Nb₂CN(101̄4) surface [R3̄m] / r2SCAN meta-GGA / E_surf 1.6 J/m^2